{"compound": "two-atom system of uncharged Hf and Ir in free space", "system": "collision: head-on, energy: CM frame, electronic state: lowest found", "method": "scalar-relativistic ωB97M-V", "remark": "not checked against measurements; lacks spin-orbit coupling, which matters here", "minimum approach distance at an energy of 1 eV [angstrom]": 1.712, "minimum approach distance at an energy of 3 eV [angstrom]": 1.669, "minimum approach distance at an energy of 10 eV [angstrom]": 1.566, "minimum approach distance at an energy of 30 eV [angstrom]": 1.411, "minimum approach distance at an energy of 100 eV [angstrom]": 1.194}
{"compound": "two-atom system of uncharged Na and Re in free space", "system": "collision: head-on, energy: CM frame, electronic state: lowest found", "method": "scalar-relativistic LDA", "remark": "not checked against measurements", "minimum approach distance at an energy of 300 eV [angstrom]": 0.743, "minimum approach distance at an energy of 1000 eV [angstrom]": 0.529, "minimum approach distance at an energy of 3000 eV [angstrom]": 0.3638}
{"compound": "two-atom system of uncharged Se and I in free space", "system": "collision: head-on, energy: CM frame, electronic state: lowest found", "method": "scalar-relativistic MP2", "remark": "not checked against measurements", "minimum approach distance at an energy of 1 eV [angstrom]": 1.962, "minimum approach distance at an energy of 3 eV [angstrom]": 1.877, "minimum approach distance at an energy of 10 eV [angstrom]": 1.705, "minimum approach distance at an energy of 30 eV [angstrom]": 1.482, "minimum approach distance at an energy of 100 eV [angstrom]": 1.188, "minimum approach distance at an energy of 300 eV [angstrom]": 0.924}
{"compound": "two-atom system of uncharged Mo and Tc in free space", "system": "collision: head-on, energy: CM frame, electronic state: lowest found", "method": "scalar-relativistic LDA", "remark": "not checked against measurements", "minimum approach distance at an energy of 1000 eV [angstrom]": 0.673, "minimum approach distance at an energy of 3000 eV [angstrom]": 0.4776}
{"compound": "an isolated pair of neutral S and Ca atoms", "system": "lowest electronic state found, head-on collision, by centre-of-mass energy", "method": "scalar-relativistic CCSD(T)", "remark": "not checked against measurements", "minimum approach distance at an energy of 3000 eV [angstrom]": 0.291}
{"compound": "two-atom system of uncharged Ti and Ge in free space", "system": "collision: head-on, energy: CM frame, electronic state: lowest found", "method": "scalar-relativistic r²SCAN", "remark": "not checked against measurements", "minimum approach distance at an energy of 300 eV [angstrom]": 0.757, "minimum approach distance at an energy of 1000 eV [angstrom]": 0.530, "minimum approach distance at an energy of 3000 eV [angstrom]": 0.3689}
{"compound": "two-atom system of uncharged Si and Xe in free space", "system": "collision: head-on, energy: CM frame, electronic state: lowest found", "method": "scalar-relativistic Hartree-Fock", "remark": "not checked against measurements", "minimum approach distance at an energy of 1 eV [angstrom]": 2.484, "minimum approach distance at an energy of 3 eV [angstrom]": 2.139, "minimum approach distance at an energy of 10 eV [angstrom]": 1.785, "minimum approach distance at an energy of 30 eV [angstrom]": 1.472, "minimum approach distance at an energy of 100 eV [angstrom]": 1.116, "minimum approach distance at an energy of 300 eV [angstrom]": 0.820}
{"compound": "two-atom system of uncharged K and Zr in free space", "system": "collision: head-on, energy: CM frame, electronic state: lowest found", "method": "scalar-relativistic ωB97M-V", "remark": "not checked against measurements", "minimum approach distance at an energy of 1 eV [angstrom]": 2.292, "minimum approach distance at an energy of 3 eV [angstrom]": 2.010, "minimum approach distance at an energy of 10 eV [angstrom]": 1.694, "minimum approach distance at an energy of 30 eV [angstrom]": 1.398, "minimum approach distance at an energy of 100 eV [angstrom]": 1.074, "minimum approach distance at an energy of 300 eV [angstrom]": 0.814}
{"compound": "an isolated pair of neutral Mg and Bi atoms", "system": "lowest electronic state found, head-on collision, by centre-of-mass energy", "method": "scalar-relativistic ωB97M-V", "remark": "not checked against measurements; lacks spin-orbit coupling, which matters here", "minimum approach distance at an energy of 1 eV [angstrom]": 2.205, "minimum approach distance at an energy of 3 eV [angstrom]": 1.987, "minimum approach distance at an energy of 10 eV [angstrom]": 1.683, "minimum approach distance at an energy of 30 eV [angstrom]": 1.375, "minimum approach distance at an energy of 100 eV [angstrom]": 1.065}
{"compound": "two-atom system of uncharged N and Nb in free space", "system": "collision: head-on, energy: CM frame, electronic state: lowest found", "method": "scalar-relativistic MP2", "remark": "not checked against measurements", "minimum approach distance at an energy of 1 eV [angstrom]": 1.265, "minimum approach distance at an energy of 3 eV [angstrom]": 1.232, "minimum approach distance at an energy of 10 eV [angstrom]": 1.146, "minimum approach distance at an energy of 30 eV [angstrom]": 1.011, "minimum approach distance at an energy of 300 eV [angstrom]": 0.627, "minimum approach distance at an energy of 1000 eV [angstrom]": 0.4176}
{"compound": "isolated neutral Bi–Bi diatomic system", "system": "collision: head-on, energy: CM frame, electronic state: lowest found", "method": "scalar-relativistic MP2", "remark": "not checked against measurements", "minimum approach distance at an energy of 300 eV [angstrom]": 1.100}
{"compound": "two-atom system of uncharged Ru and Cs in free space", "system": "collision: head-on, energy: CM frame, electronic state: lowest found", "method": "scalar-relativistic MP2", "remark": "not checked against measurements", "minimum approach distance at an energy of 1 eV [angstrom]": 1.969, "minimum approach distance at an energy of 3 eV [angstrom]": 1.867, "minimum approach distance at an energy of 10 eV [angstrom]": 1.693, "minimum approach distance at an energy of 30 eV [angstrom]": 1.490, "minimum approach distance at an energy of 100 eV [angstrom]": 1.225, "minimum approach distance at an energy of 300 eV [angstrom]": 0.979}
{"compound": "an isolated pair of neutral B and Sc atoms", "system": "lowest electronic state found, head-on collision, by centre-of-mass energy", "method": "scalar-relativistic r²SCAN", "remark": "not checked against measurements", "minimum approach distance at an energy of 1 eV [angstrom]": 1.460, "minimum approach distance at an energy of 3 eV [angstrom]": 1.339, "minimum approach distance at an energy of 10 eV [angstrom]": 1.127, "minimum approach distance at an energy of 30 eV [angstrom]": 0.924, "minimum approach distance at an energy of 100 eV [angstrom]": 0.706, "minimum approach distance at an energy of 300 eV [angstrom]": 0.4939}
{"compound": "two-atom system of uncharged Si and Rh in free space", "system": "collision: head-on, energy: CM frame, electronic state: lowest found", "method": "scalar-relativistic ωB97M-V", "remark": "not checked against measurements", "minimum approach distance at an energy of 1 eV [angstrom]": 1.577, "minimum approach distance at an energy of 3 eV [angstrom]": 1.522, "minimum approach distance at an energy of 10 eV [angstrom]": 1.397, "minimum approach distance at an energy of 30 eV [angstrom]": 1.221, "minimum approach distance at an energy of 100 eV [angstrom]": 0.993, "minimum approach distance at an energy of 300 eV [angstrom]": 0.765}
{"compound": "two-atom system of uncharged Be and Ba in free space", "system": "collision: head-on, energy: CM frame, electronic state: lowest found", "method": "scalar-relativistic ωB97M-V", "remark": "not checked against measurements", "minimum approach distance at an energy of 1000 eV [angstrom]": 0.3846, "minimum approach distance at an energy of 3000 eV [angstrom]": 0.2386}
{"compound": "two-atom system of uncharged Ta and Os in free space", "system": "collision: head-on, energy: CM frame, electronic state: lowest found", "method": "scalar-relativistic PBE0", "remark": "not checked against measurements; lacks spin-orbit coupling, which matters here", "minimum approach distance at an energy of 1 eV [angstrom]": 1.671, "minimum approach distance at an energy of 3 eV [angstrom]": 1.634, "minimum approach distance at an energy of 10 eV [angstrom]": 1.539, "minimum approach distance at an energy of 30 eV [angstrom]": 1.395, "minimum approach distance at an energy of 100 eV [angstrom]": 1.188}
{"compound": "an isolated pair of neutral Se and Mo atoms", "system": "lowest electronic state found, head-on collision, by centre-of-mass energy", "method": "scalar-relativistic PBE0", "remark": "not checked against measurements", "minimum approach distance at an energy of 1000 eV [angstrom]": 0.626, "minimum approach distance at an energy of 3000 eV [angstrom]": 0.4514}
{"compound": "an isolated pair of neutral S and Cd atoms", "system": "lowest electronic state found, head-on collision, by centre-of-mass energy", "method": "scalar-relativistic Hartree-Fock", "remark": "not checked against measurements", "minimum approach distance at an energy of 1000 eV [angstrom]": 0.563, "minimum approach distance at an energy of 3000 eV [angstrom]": 0.3823}
{"compound": "two-atom system of uncharged P and Re in free space", "system": "collision: head-on, energy: CM frame, electronic state: lowest found", "method": "scalar-relativistic MP2", "remark": "not checked against measurements; lacks spin-orbit coupling, which matters here", "minimum approach distance at an energy of 1 eV [angstrom]": 1.653, "minimum approach distance at an energy of 3 eV [angstrom]": 1.601, "minimum approach distance at an energy of 10 eV [angstrom]": 1.478, "minimum approach distance at an energy of 30 eV [angstrom]": 1.297, "minimum approach distance at an energy of 100 eV [angstrom]": 1.039, "minimum approach distance at an energy of 300 eV [angstrom]": 0.809}
{"compound": "an isolated pair of neutral Na and Kr atoms", "system": "lowest electronic state found, head-on collision, by centre-of-mass energy", "method": "scalar-relativistic PBE0", "remark": "not checked against measurements", "minimum approach distance at an energy of 1 eV [angstrom]": 2.263, "minimum approach distance at an energy of 3 eV [angstrom]": 1.941, "minimum approach distance at an energy of 10 eV [angstrom]": 1.600, "minimum approach distance at an energy of 30 eV [angstrom]": 1.277, "minimum approach distance at an energy of 100 eV [angstrom]": 0.929, "minimum approach distance at an energy of 300 eV [angstrom]": 0.693}
{"compound": "isolated neutral Br–Br diatomic system", "system": "collision: head-on, energy: CM frame, electronic state: lowest found", "method": "scalar-relativistic MP2", "remark": "not checked against measurements", "minimum approach distance at an energy of 1 eV [angstrom]": 1.828, "minimum approach distance at an energy of 3 eV [angstrom]": 1.746, "minimum approach distance at an energy of 10 eV [angstrom]": 1.587, "minimum approach distance at an energy of 30 eV [angstrom]": 1.378, "minimum approach distance at an energy of 100 eV [angstrom]": 1.103, "minimum approach distance at an energy of 300 eV [angstrom]": 0.844}
{"compound": "two-atom system of uncharged Y and Te in free space", "system": "collision: head-on, energy: CM frame, electronic state: lowest found", "method": "scalar-relativistic CCSD(T)", "remark": "not checked against measurements; less sure, as one determinant describes the pair poorly", "minimum approach distance at an energy of 30 eV [angstrom]": 1.570}
{"compound": "an isolated pair of neutral Si and K atoms", "system": "lowest electronic state found, head-on collision, by centre-of-mass energy", "method": "scalar-relativistic PBE0", "remark": "not checked against measurements", "minimum approach distance at an energy of 1 eV [angstrom]": 2.113, "minimum approach distance at an energy of 3 eV [angstrom]": 1.888, "minimum approach distance at an energy of 10 eV [angstrom]": 1.535, "minimum approach distance at an energy of 30 eV [angstrom]": 1.245, "minimum approach distance at an energy of 100 eV [angstrom]": 0.951, "minimum approach distance at an energy of 300 eV [angstrom]": 0.660}
{"compound": "an isolated pair of neutral Te and Os atoms", "system": "lowest electronic state found, head-on collision, by centre-of-mass energy", "method": "scalar-relativistic r²SCAN", "remark": "not checked against measurements; lacks spin-orbit coupling, which matters here", "minimum approach distance at an energy of 1 eV [angstrom]": 1.932, "minimum approach distance at an energy of 3 eV [angstrom]": 1.867, "minimum approach distance at an energy of 10 eV [angstrom]": 1.721, "minimum approach distance at an energy of 30 eV [angstrom]": 1.523, "minimum approach distance at an energy of 100 eV [angstrom]": 1.261}
{"compound": "an isolated pair of neutral Ni and Xe atoms", "system": "lowest electronic state found, head-on collision, by centre-of-mass energy", "method": "scalar-relativistic r²SCAN", "remark": "not checked against measurements", "minimum approach distance at an energy of 1 eV [angstrom]": 2.079, "minimum approach distance at an energy of 3 eV [angstrom]": 1.839, "minimum approach distance at an energy of 10 eV [angstrom]": 1.596, "minimum approach distance at an energy of 30 eV [angstrom]": 1.358, "minimum approach distance at an energy of 100 eV [angstrom]": 1.094, "minimum approach distance at an energy of 300 eV [angstrom]": 0.870}
{"compound": "two-atom system of uncharged Sc and Bi in free space", "system": "collision: head-on, energy: CM frame, electronic state: lowest found", "method": "scalar-relativistic CCSD(T)", "remark": "not checked against measurements; lacks spin-orbit coupling, which matters here", "minimum approach distance at an energy of 1 eV [angstrom]": 2.100, "minimum approach distance at an energy of 3 eV [angstrom]": 1.986, "minimum approach distance at an energy of 10 eV [angstrom]": 1.770, "minimum approach distance at an energy of 30 eV [angstrom]": 1.501, "minimum approach distance at an energy of 100 eV [angstrom]": 1.185}
{"compound": "two-atom system of uncharged Fe and Sr in free space", "system": "collision: head-on, energy: CM frame, electronic state: lowest found", "method": "scalar-relativistic MP2", "remark": "not checked against measurements; less sure, as one determinant describes the pair poorly; far from CCSD(T), as second order isn't enough", "minimum approach distance at an energy of 1 eV [angstrom]": 1.911, "minimum approach distance at an energy of 3 eV [angstrom]": 1.651}
{"compound": "an isolated pair of neutral Ne and Ca atoms", "system": "lowest electronic state found, head-on collision, by centre-of-mass energy", "method": "scalar-relativistic r²SCAN", "remark": "not checked against measurements", "minimum approach distance at an energy of 1 eV [angstrom]": 1.955, "minimum approach distance at an energy of 3 eV [angstrom]": 1.685, "minimum approach distance at an energy of 10 eV [angstrom]": 1.406, "minimum approach distance at an energy of 30 eV [angstrom]": 1.134, "minimum approach distance at an energy of 100 eV [angstrom]": 0.815, "minimum approach distance at an energy of 300 eV [angstrom]": 0.593}
{"compound": "two-atom system of uncharged As and Ru in free space", "system": "collision: head-on, energy: CM frame, electronic state: lowest found", "method": "scalar-relativistic PBE0", "remark": "not checked against measurements", "minimum approach distance at an energy of 1000 eV [angstrom]": 0.626, "minimum approach distance at an energy of 3000 eV [angstrom]": 0.4528}
{"compound": "two-atom system of uncharged V and Ag in free space", "system": "collision: head-on, energy: CM frame, electronic state: lowest found", "method": "scalar-relativistic r²SCAN", "remark": "not checked against measurements", "minimum approach distance at an energy of 1000 eV [angstrom]": 0.601, "minimum approach distance at an energy of 3000 eV [angstrom]": 0.417}
{"compound": "two-atom system of uncharged H and Hg in free space", "system": "collision: head-on, energy: CM frame, electronic state: lowest found", "method": "scalar-relativistic ωB97M-V", "remark": "not checked against measurements", "minimum approach distance at an energy of 1 eV [angstrom]": 1.319, "minimum approach distance at an energy of 3 eV [angstrom]": 1.189, "minimum approach distance at an energy of 10 eV [angstrom]": 0.988, "minimum approach distance at an energy of 30 eV [angstrom]": 0.778, "minimum approach distance at an energy of 100 eV [angstrom]": 0.556, "minimum approach distance at an energy of 300 eV [angstrom]": 0.3813}
{"compound": "two-atom system of uncharged Be and Mg in free space", "system": "collision: head-on, energy: CM frame, electronic state: lowest found", "method": "scalar-relativistic r²SCAN", "remark": "not checked against measurements", "minimum approach distance at an energy of 1000 eV [angstrom]": 0.2193, "minimum approach distance at an energy of 3000 eV [angstrom]": 0.117}